Simulation summary

compound; space group; method; Drude plasma energy ħω_p [eV]
In4TaMoS4; P-6m2; r²SCAN, from the optical spectrum; 5.56